Calculated properties

With r²SCAN, we obtain for a Mg dopant on an In site in cubic ScIr2In (space group Fm-3m) (substitution level 1/8) a lattice parameter a of 6.402 angstrom, an average distance from the dopant site to its 8 nearest neighbors of 2.738 angstrom and a per-atom volume change ΔV/V0 of -0.647 %.
Calculations on a Li dopant on a Ca site in cubic ordered Ba0.875Ca0.125 (space group Fm-3m) (substitution level 1/4) with r²SCAN yield a lattice parameter a of 12.64 angstrom, an average distance from the dopant site to its 12 nearest neighbors of 4.435 angstrom and a per-atom volume change ΔV/V0 of -0.499 %.
Calculations on MgPb5S2Se4 (space group P-1) with GGA-PBEsol yield a lattice parameter a of 4.196 angstrom, a unit-cell parameter b of 8.427 angstrom and a lattice parameter c of 9.451 angstrom.
Calculations on N substituting for O (4-fold site) in Ca2PtO4 (space group Cmmm) (1 in 16) with HSE yield a lattice parameter a of 6.798 angstrom, a unit-cell parameter b of 9.235 angstrom, a lattice parameter c of 3.212 angstrom, an average distance from the dopant site to its 2 nearest neighbors of 1.978 angstrom and a per-atom volume change ΔV/V0 of 0.301 %.
Calculations on a Nb dopant on a Pd site in L12 PdCu3 (substitution level 1/8) with r²SCAN yield a lattice parameter a of 3.684 angstrom, an average distance from the dopant site to its 12 nearest neighbors of 2.619 angstrom and a per-atom volume change ΔV/V0 of 0.988 %.
With r²SCAN, we obtain for TiTaNbRh (space group F-43m) a lattice parameter a of 6.370 angstrom.
Calculations on Zr4InGeN2 (space group P-6m2) with r²SCAN yield a lattice parameter a of 3.298 angstrom, a lattice parameter c of 14.16 angstrom, a density of 7.225 g/cc, an average nearest-neighbour interatomic distance of 2.451 angstrom and a shortest interatomic contact of 2.267 angstrom.
Calculations on cubic Mg2Sc6O (space group Fm-3m) with r²SCAN yield a lattice parameter a of 9.097 angstrom, a density of 2.950 g/cc, an average nearest-neighbour interatomic distance of 2.448 angstrom and a shortest interatomic contact of 2.228 angstrom.
With r²SCAN, we obtain for a Na dopant on a Rb site in orthorhombic RbKAgP (space group Amm2) (substitution level 1/8) a lattice parameter a of 5.986 angstrom, a unit-cell parameter b of 10.01 angstrom, a lattice parameter c of 7.813 angstrom, an average distance from the dopant site to its 15 nearest neighbors of 3.653 angstrom and a per-atom volume change ΔV/V0 of -1.799 %.
Calculations on an Al dopant on a Ge site (next to 1 Ge and 3 Sn) in monoclinic Sn2Ge3C (space group Cm) (substitution level 1/18) with r²SCAN yield a lattice parameter a of 13.16 angstrom, a unit-cell parameter b of 3.903 angstrom, a lattice parameter c of 5.694 angstrom, an average distance from the dopant site to its 4 nearest neighbors of 2.582 angstrom and a per-atom volume change ΔV/V0 of 0.093 %.
Calculations on Sn substituting for Ga (site 3 of 3) in InGa4Al3P8 (space group Pm) (1 in 8) with r²SCAN yield a lattice parameter a of 6.789 angstrom, a unit-cell parameter b of 7.834 angstrom, a lattice parameter c of 6.789 angstrom, an average distance from the dopant site to its 4 nearest neighbors of 2.555 angstrom and a per-atom volume change ΔV/V0 of 1.702 %.
With r²SCAN, we obtain for V2Mo7 (space group P-3m1) a lattice parameter a of 4.394 angstrom and a lattice parameter c of 8.118 angstrom.